optB88-vdW//rev-vdW-DF2 gives the dissociation of adsorbed NHN into adsorbed N2 and H on Rh(100) (remark: the same calculation in rev-vdW-DF2 missed its lab check) a barrier height from the adsorbed reactant to the transition state of 0.85 eV. optB88-vdW//rev-vdW-DF2 predicts that the reaction Ru(MeCp)2* → Ru(cyclo[C(CH2)CHCHCHCH])(MeCp)* + H* on Ru(0001) precovered with 1.3 (MeCp) per nm² (1.59 nm² surface supercell) (remark: the same calculation in rev-vdW-DF2 missed its lab check on clean surfaces' barriers) has a barrier height from the adsorbed reactant to the transition state of 0.74 eV and a transition-state destabilization relative to the clean surface, both energies referenced to the gas (positive = less stable) of 0.44 eV. RPBE//rev-vdW-DF2 predicts that the surface reaction MoO2I2_ads → MoOI2_ads + O_ads on Mo(321) with 7.2 × 10¹⁴ cm⁻² of preadsorbed CO (1.11 nm² surface supercell) (remark: the layer rearranges into a higher form than its reference, and a lower one may exist; it may split as it lands; the saddle has no imaginary mode on a rigid slab; the surface itself rearranges) has a barrier height from the adsorbed reactant to the transition state of 0.36 eV. RPBE//rev-vdW-DF2 gives the surface reaction (CH3)2NNH2_ads → CH3N(CH2)NH2_ads + H_ads on Ir(111) with 7.8 × 10¹⁴ cm⁻² of preadsorbed Cl (1.03 nm² surface supercell) (remark: the search may have missed a lower arrangement of the layer; the reactant is unbound in this method, so this means little) a barrier height from the adsorbed reactant to the transition state of 0.94 eV. rev-vdW-DF2 gives *CH3NCH → *CH3NC + *H on the Al/Ru-terminated RuAl(110) facet (remark: this method missed its lab check) a barrier height from the adsorbed reactant to the transition state of 0.69 eV.